DFT results

* β-Si3N4(0001) covered with NH2 (6.0 nm⁻²) and NH (6.0 nm⁻²), band of the symmetric N-H stretch of hydrogen-bonded NH2 bonded to Si (one mode per cell) at the reacting site after the step N-H* + RuCp2 → N-Ru(C5H5)* + CpH, supercell cross-section 1.5 nm²: PBEsol (remark: not checked against measurements; the product may have lower forms; rough, from few k-points) in-plane infrared intensity Ix + Iy per cell 19 km/mol
* single fluorine atom on a suspended single-layer 1H-WS2 membrane with one sulfur atom missing from its upper side, at the penetration transition state: r²SCAN+rVV10 (remark: bonds of the sheet break open) highest harmonic wavenumber of the guest with the sheet frozen 615 cm⁻¹, 2nd highest guest harmonic frequency in the rigid-sheet approximation 342 cm⁻¹, 3rd highest guest harmonic frequency in the rigid-membrane approximation 202 cm⁻¹
* monoclinic (P21/c) ZrO2 with Eu on 12.5% of the cation sites and compensating vacancies on 3.12% of the O sites, stress-free, one quasi-random Zr28Eu4O62 cell: HSE06 on r²SCAN+rVV10 geometries (remark: not checked against measurements; 4f levels left out) calculated VBM–CBM gap (counting any defect levels) 5.10 eV
* the second transition state in the aqueous cleavage of the Si-N bond of Si(NH2)3-NH2 (a cluster model of silicon nitride) by acid hydrolysis with H3O⁺, no further explicit waters, etchant at 1 mol/L, associative path; at this point: Si-N breaks: B3LYP-D4/C-PCM distance between the central Si and the leaving N 2.838 angstrom, imag. freq. (abs. value) 132 cm⁻¹
* atomic N adsorbed on chlorinated α-Al2O3(0001), with 5.1 terminal Cl and 5.1 bridging OH per nm², 0.73 adsorbates per nm²: ωB97M-V//r²SCAN+rVV10 (remark: not checked against measurements; at best metastable, as a reacted form is lower in r2SCAN+rVV10) adsorbate binding energy Eb (more negative = stronger binding) -0.04 eV, adsorption energy relative to ½ N2 4.97 eV
* beryllium- and zirconium-codoped wurtzite GaN, with 25% and 25% of cation sites occupied, respectively, zero stress, one Ga24Be12Zr12N48 SQS supercell, best unconstrained minimum-energy path found for switching 48 f.u.: r²SCAN+rVV10 cell volume per cation at the saddle point 22.98 Å3, ratio of lattice constants c/a at the transition state 1.559, calculated VBM–CBM gap (at the transition state) 1.67 eV
* orthorhombic Pbcn Hf0.5Zr0.5O2, film constrained in plane to the (011) net of the polar phase, biaxially strained by +3%, own lowest-energy orientation, alloy modeled by one Hf16Zr16O64 SQS: PBEsol (remark: not checked against measurements) shortest lattice parameter of the pseudocubic cell 4.824 angstrom, intermediate edge length of the pseudocubic cell 5.400 angstrom, longest cell edge in the pseudocubic setting 5.663 angstrom
* O diffusion along the Σ9 (111)/(-1-15)[1-10] asymmetric tilt grain boundary in fcc Cu: PBEsol (remark: the same calculation in r2SCAN missed its lab check) energy of substitutional O relative to the lowest-energy O configuration there 0.34 eV, ΔE(O_i) relative to the most stable O state there 0.00 eV
* elementary step CCHCHCC* + * → CCHCHC* + C* on Ir(100): harmonic transition-state theory on r²SCAN+rVV10//rev-vdW-DF2 (remark: the same calculation in rev-vdW-DF2 missed its lab check on barriers) log10 of the forward rate coefficient in s⁻¹ at 200 °C -1.7, log10 of the forward rate coefficient in s⁻¹ at 300 °C 1.0, log10 of the forward rate coefficient in s⁻¹ at 400 °C 2.9, log10 of the reverse rate coefficient in s⁻¹ per surface site at 300 °C, for unit coverages of the reacting species -4.4
* amorphous multicomponent oxide with In, Ga and Zn cations in a mole ratio of 3:1:1, defect-free: r2SCAN (remark: such values missed their lab check; a learned potential made the glass) mean absolute C_Q(¹⁷O), avg. of 8 quenched samples 3.35 MHz, lower end of the range of mean ¹⁷O C_Q magnitudes across 8 quenched samples 3.06 MHz, ¹⁷O NMR quadrupolar coupling C_Q (mean absolute value, maximum over 8 melt-quench models) 3.56 MHz, 1σ quench-to-quench scatter of the mean absolute C_Q of ¹⁷O (8 quenched samples) 0.16 MHz, mean magnitude of the ⁶⁷Zn nuclear quadrupole coupling constant C_Q, averaged over 8 quenched samples 22.2 MHz, mean size of the quadrupole coupling C_Q of ⁶⁷Zn, lowest of 8 quenched samples 19.4 MHz
* non-crystalline In-Zn oxide of metal composition In:Zn = 2:1, Zn atom (bonded to 4 O; 2.64 Å from the defect) at an O vacancy holding two H (charge 0; as two H on metals; the missing O was bonded to 1 In and 2 Zn; nearest metals Zn at 2.0 Å, In at 2.1 Å, Zn at 2.3 Å, In at 3.4 Å and In at 3.4 Å): r2SCAN (remark: such values missed their lab check; a learned potential made the glass) zinc-67 quadrupolar coupling C_Q 31.3 MHz, asymmetry parameter η of the electric field gradient tensor 0.74
* pristine TiN(100), surface Ti atom (bonded to 5 N, and to Si of the adsorbate; 0.1 Å below the adsorbate-free surface's top heavy atom) beside reacted SiI4 (split into I3Si (on Ti) and I (on Ti)), adsorbate coverage of 0.86 per nm²: RPBE ΔSCF on r²SCAN+rVV10 geometries (remark: its lab check passed, but had no case like this; its calibration, in a metal, may not carry over; other products may be lower) Ti 2p3/2 core-level binding energy relative to EF (calibrated against one experimental peak) 454.72 eV
* reactant complex of the gas-phase protolysis Mo((CH3)3CN)2(N(CH3)2)2 + HCOOH → Mo((CH3)3CN)2(N(CH3)2)(HCOO) + HN(CH3)2, spin multiplicity 1: ωB97X-D3(BJ) d(H–N) for the bond formed by the reaction 1.64 angstrom, H-N MBO (bond formed on reaction) 0.12
* bilayer of GaSe-type Ga2SSe (S-Ga-Ga-Se from the bottom) on GaSe in AbbA CaaC stacking, stacking written from the bottom layer up, anion sites capitalized, lattice mismatch fully accommodated by strain: HSE06 on r²SCAN+rVV10 geometries (remark: not checked against measurements) highest valence-band energy minus the top-side vacuum energy, at 0.14 of the way from the Γ point to the K point -5.942 eV, fraction of the VBM state localized on layer 1 from the bottom 63 %, fraction of the VBM state localized on layer 2 from the bottom 37 %, conduction band minimum at Γ relative to the top vacuum level -3.458 eV, contribution of layer 1 from the bottom to the conduction band minimum 10 %, contribution of layer 2 from the bottom to the conduction band minimum 90 %
* isolated Ta adatom on fully H-terminated diamond(111), one H per top C atom: PBEsol (remark: the same calculation in r2SCAN+rVV10 missed its lab check on barriers) ΔE_hop, easy direction 0.039 eV
* amorphous multicomponent oxide with In, Ga and Zn cations in a mole ratio of 1:4:1, O atom (bonded to 1 In, 1 Ga and 2 Zn; 3.90 Å from the defect) at an O vacancy (charge 0; the missing O was bonded to 1 In, 1 Ga and 1 Zn; nearest metals Ga at 1.5 Å, In at 1.8 Å, Zn at 2.5 Å, Ga at 3.3 Å and Ga at 3.5 Å): LAK on r²SCAN geometries (remark: such values missed their lab check; a learned potential made the glass) NQCC C_Q for ¹⁷O -2.39 MHz
* porous OSG (SiCOH) with CH3/Si = 2/3 (Si27C18O45H54 cell), reaction Si-O + CH3OH → Si-OCH3 + H-O of one molecule with one Si-O bond, one site picked for a low-lying TS, d(Si–O) = 1.64 Å, ∠Si–O–Si = 128°, attacked Si bound to 3 O + 1 C, leaving O to 2 Si: r²SCAN+rVV10 (remark: the glass is a bond-switching model) ΔZPE of the pre-reaction complex (vs. free molecule + bare glass) 0.04 eV, zero-point vibrational energy (ZPVE) correction to the saddle-point energy relative to the free molecule and the gas-free glass -0.03 eV, ZPE correction to the reaction energy (from the gas-phase molecule and pristine glass) 0.05 eV
* dried a-SiO2 slab with a free OH coverage of 1.4 nm⁻² and strained Si exposed at the surface, Co atom (bonded to 7 C, and to Si of the surface) of intact adsorbed CoCp(CO)2, adsorbate coverage of 0.69 per nm²: HSE06 ΔSCF on r²SCAN+rVV10 geometries (remark: its lab check passed, but had no case like this; one small patch, and a learned potential made the glass; the surface is metastable, as it has a lower form; its calibration, in a metal, may not carry over; at best metastable, as a reacted form is lower; less sure for a transition metal in a compound) Co 2p3/2 core-level binding energy (CLBE, from the surface's pre-adsorption vacuum level, aligned to one measured peak) 787.65 eV
* tetragonal germanium dioxide, tantalum atom occupying a germanium lattice site, most stable geometry for each charge state: r2SCAN (remark: the supercell may bias an open shell's anisotropy; not checked against measurements) lowest principal elastic dipole moment at charge 0 (positive sign: defect expands the lattice) 7.0 eV, intermediate principal elastic dipole component, charge 0 (sign convention: positive = expansive) 14.6 eV, maximum eigenvalue of the elastic dipole tensor Pij for q = 0 (positive = expansive) 22.0 eV
* tantalum nitride (P-6m2), decohesion at a (10-10) layer of boron atoms substituting for nitrogen, WC-type, 1/4 B per primitive surface cell (2.95 per nm²), neutral, cleavage plane between layers spaced 1.70 Å, one side N-terminated, the other Ta-terminated: r2SCAN (remark: r2SCAN probably overstates the clean faces' magnetism; the guest affects this cut only indirectly) largest magnetic moment on any atom after rigid separation by 1.4 Å 0.50 μB, largest magnetic moment on any atom after rigid separation by 2.2 Å 0.60 μB, maximum local magnetic moment at large rigid separation 0.11 μB
* AlAs4In3 (P-43m), platinum at an interstitial site, chemically ordered alloy, elemental reservoirs (Δμi = 0 for all species): r²SCAN+rVV10 with HSE06 band edges (remark: a lower state may be missing; not checked against measurements) E_form (EF at midgap) 1.34 eV, preferred defect charge q with the electron chemical potential at mid-gap 0.00 e
* surface-bound P atom on Al-terminated Ni2Al3(10-11): rev-vdW-DF2 (remark: this method missed its lab check) formation energy relative to PH3(g) and H2(g) -2.06 eV
* a shorted capacitor of polar (Pca21) Hf0.5Zr0.5O2 (001) between O-ended IrO2(100) electrodes, 8 cation planes thick, ordered alloy, rutile IrO2 strained to fit the film, abrupt single-domain model, polarization counted from cubic fluorite, with 1 O removed for each outermost cation at its top interface, polarized toward the top interface, at the interface that the polarization points toward: r²SCAN+rVV10 (remark: not checked against measurements; some inner layers became tetragonal or distorted; an electrode reconstructed; the film reconstructed here) areal number density of film Hf to electrode O contacts 6.3 per nm², minimum distance between Hf in the film and O in the electrode 2.03 angstrom, average Hf(film)–O(electrode) bond length 2.09 angstrom, areal number density of film Zr to electrode O contacts 8.8 per nm², minimum distance between Zr in the film and O in the electrode 2.04 angstrom, average Zr(film)–O(electrode) bond length 2.20 angstrom
* zincblende GeSi (F-43m), yttrium atom occupying a silicon lattice site, an ordered alloy, charge 0, spin 1/2, about Cs symmetry, nucleus: Y with 4 Ge at 2.73 to 2.82 Å and 1 Si at 3.33 Å, part of the defect, 2.82 Å from the atom with the most spin: r²SCAN on HSE06 geometries (remark: sensitive to the k-mesh; rough, as it's sensitive to the k-mesh; the isotropic part lacks core polarization) A_iso(⁸⁹Y) -8.39 MHz, axial component b of the ⁸⁹Y hyperfine tensor (where A∥ = a + 2b) -5.27 MHz